First-principles data

- LuTl3 in Pm-3m, No. 221, at the lattice parameters of LuIn3: DFT-LDA (remark: doubtful) DOS within ~0.2 eV of EF 0.360 states/eV per atom, average band velocity magnitude at EF 8.681 10⁵ m/s
- rhombohedral Sb in R-3m, -0.5% uniaxial strain along [1-100]: GGA-PBEsol (remark: doubtful) DOS within ~0.2 eV of EF 0.085 states/eV per atom
- CaGa2 in R-3m, No. 166: AM05 DOS within ~0.2 eV of EF 0.457 states/eV per atom, average band velocity magnitude at EF 7.353 10⁵ m/s
- InAsAlP3 in P3m1, No. 156: GGA-PBEsol (remark: doubtful) DOS within ~0.2 eV of EF 0.170 states/eV per atom
- Hf2ZrCN2 in P-3m1, No. 164: RPBE DOS within ~0.2 eV of EF 0.267 states/eV per atom
- white tin (Sn), at a pressure of 2 GPa: GGA-PBEsol DOS within ~0.2 eV of EF 0.450 states/eV per atom, average band velocity magnitude at EF 13.21 10⁵ m/s, direction-averaged Drude plasma frequency 9.349 eV, in-plane Drude plasma frequency 9.607 eV, intraband plasma energy for polarisation parallel to the c axis 8.809 eV, product of resistivity and electron mean free path, averaged over directions 8.073 10⁻¹⁶ Ω m²
- A15 V3Ir in Pm-3n, No. 223: LDA (VWN) DOS within ~0.2 eV of EF 0.684 states/eV per atom
- body-centered cubic Ba, +1.2% uniaxial strain parallel to [111]: DFT-LDA DOS within ~0.2 eV of EF 1.232 states/eV per atom, average band velocity magnitude at EF 3.890 10⁵ m/s, direction-averaged Drude plasma frequency 3.464 eV, in-plane Drude plasma frequency 3.467 eV, intraband plasma energy for polarisation parallel to the c axis 3.458 eV, product of resistivity and electron mean free path, averaged over directions 21.39 10⁻¹⁶ Ω m²
- hexagonal WC in P-6m2, +1.2% uniaxial strain along [0001]: GGA-PBE DOS within ~0.2 eV of EF 0.142 states/eV per atom, direction-averaged Drude plasma frequency 3.102 eV, in-plane Drude plasma frequency 2.975 eV, intraband plasma energy for polarisation parallel to the c axis 3.341 eV, product of resistivity and electron mean free path, averaged over directions 27.67 10⁻¹⁶ Ω m², (ρλ)_ab 28.40 10⁻¹⁶ Ω m²
- WGe in P-6m2, No. 187: AM05 DOS within ~0.2 eV of EF 0.314 states/eV per atom, average band velocity magnitude at EF 4.808 10⁵ m/s
- TiAg in P-3m1, No. 164: r²SCAN DOS within ~0.2 eV of EF 0.783 states/eV per atom, average band velocity magnitude at EF 2.343 10⁵ m/s, direction-averaged Drude plasma frequency 2.507 eV, in-plane Drude plasma frequency 2.404 eV, intraband plasma energy for polarisation parallel to the c axis 2.701 eV, product of resistivity and electron mean free path, averaged over directions 18.85 10⁻¹⁶ Ω m²
- CrB-type CaSi in Cmcm, No. 63: GGA-PBE DOS within ~0.2 eV of EF 0.449 states/eV per atom, average band velocity magnitude at EF 3.482 10⁵ m/s